{"compound": "perovskite CaTiO3 with 4 K on the Ca site and 4 Ta on the Ti site in 8 formula units", "system": "single stress-free SQS cell, P1", "method": "r2SCAN+rVV10", "remark": "not checked against measurements", "calculated energy gap [eV]": 2.63}
{"compound": "vacancy-compensated Gd-doped Pca2₁ HfO2, Gd on 6.25% of cation sites and vacancies on 1.56% of O sites", "system": "biaxially strained (-2%) (111) film, single Hf30Gd2O63 SQS, coherent polarization reversal by exchange of the polar and nonpolar spacer layers", "method": "HSE06 on r2SCAN+rVV10 geometries", "remark": "4f levels left out", "calculated energy gap (at the transition state) [eV]": 5.21}